Calculated properties

compound & symmetry & theory & remark & K0 [GPa] \\
\hline
Sn4Y3 & Cmcm & PET-MAD-S 1.6 (machine-learned potential) & - & 61 \\
Ca2CuRuZn6 & C2/m & PET-OMat-S (machine-learned potential) & - & 56 \\
Br6Fr2KY & Fm-3m & PET-MAD-S 1.6+D3(BJ) (machine-learned potential) & - & 14 \\
AgCu3Ga4Pt8 & Immm & PET-OMAD-S (machine-learned potential) & - & 196 \\
CaIn2Pd4 & P4_2/mnm & PET-OMAD-S (machine-learned potential) & - & 109 \\
AlBr6GaPb & R3 & DFT-LDA & - & 21 \\
Ni3WZn2 & P4/mmm & DFT (PBEsol) & - & 200 \\
C2Sc4SeSn & P-6m2 & DFT (PBEsol) & - & 108 \\
Ag2In2STe3 & C2 & HSE06 hybrid DFT & - & 42 \\
AlIn2NP2 & Imm2 & DFT (PBEsol) & - & 91 \\
Cd3CoO4 & Pm-3m & PET-OMat-S (machine-learned potential) & not the ground state & 137 \\
ordered Cs1.5Rb0.5PdH2 & Amm2 & HSE06 hybrid DFT & - & 13 \\